DFT results

According to PBEsol+D3, neutral Li in an interstitial position in monoclinic TeAsI (C2/m, No. 12) (36-atom cell, from the pure elements) (remark: doubtful: it includes the strain energy of another functional's geometry) has a formation energy of -1.32 eV. At the optB88-vdW level, a neutral S-on-Te antisite (site 1 of 3) in monoclinic Cd₅SSeTe₃ (Cm, No. 8) (30-atom cell) shows a calculated gap between filled and empty levels of 0.136 eV. At the hybrid DFT (HSE06) level, a Pd-on-Pt substitution (4-fold site) in tetragonal Pt₃IrLa₂Si₄ (P4̄m2, No. 115) (1 in 12) (remark: doubtful: it includes the strain energy of another functional's geometry) shows a substitution energy of 0.45 eV. At the MS0 level, a Ga-on-B substitution in rhombohedral Pt₃B₂ (R3̄c, No. 167) (1 in 16) shows a density of states within about 0.4 eV of the Fermi level of 0.153 states/eV per atom. According to DFT (LDA), rhombohedral IrAg₂Br₆ (R3̄, No. 148) has a density of states within about 0.4 eV of the Fermi level of 0.806 states/eV per atom. At the DFT (r2SCAN) level, the neutral vanadium vacancy (site 2 of 4) in monoclinic V₈NbHf₃ (Cm, No. 8) (36-atom cell) shows a density of states within about 0.4 eV of the Fermi level of 1.441 states/eV per atom. At the HSEsol level, the (001) surface of NbRuP (Pnma) (14.3 Å film) (remark: doubtful: it includes the strain energy of another functional's geometry) shows a surface energy of 3.22 J/m². According to DFT (r2SCAN), BeZn3SeS3 (R3m) has a bulk modulus of 79 GPa. At the DFT-PBEsol level, Si substituting for Al in Rb2LiAlF6 (P-3m1) (1 in 6) shows a substitution energy of 4.77 eV. At the DFT (r2SCAN) level, HfPd5Si (Cmmm) shows a lattice constant a of 5.628 Å, a lattice constant b of 5.632 Å, a lattice constant c of 6.866 Å, a density of 11.27 g/cm³, a mean distance to the nearest neighbour of 2.558 Å and a mean distance from Hf to its 12 nearest neighbours of 2.816 Å. At the DFT (r2SCAN) level, an atomically thin sheet of triclinic V₂NiF₁₂ (P1̄, No. 2) (2 layers) shows a net magnetic moment of 0.13 μB per atom. At the SevenNet-l3i5 (machine-learned potential) level, a (100) slab of orthorhombic NiZrGe (Pnma, No. 62) (13.0 Å film) shows a surface energy of 1.67 J/m². At the hybrid DFT (HSE06) level, a Ge-on-Se substitution in chalcopyrite GaAgSe₂ (1 in 16) shows a lattice constant c of 11.07 Å, a mean distance from the doped site to its 4 nearest neighbours of 2.490 Å and a change in volume per atom of -0.478 %. At the HISS level, hexagonal AgBaSi (P6₃/mmc, No. 194) shows a density of states within about 0.2 eV of the Fermi level of 0.562 states/eV per atom. According to PET-OMat-S (machine-learned potential), a Cl-on-C substitution (next to 3 Ti and 3 V) in rhombohedral Al₂VTi₄C₃ (R3̄m, No. 166) (1 in 12) has a substitution energy of 2.04 eV. According to rMS-RPBEl, the neutral Hf vacancy in cubic Fe₂HfGe (Fm3̄m, No. 225) (32-atom cell) has a net spin moment of the cell of 20 μB and a largest spin moment on one atom of 2.063 μB.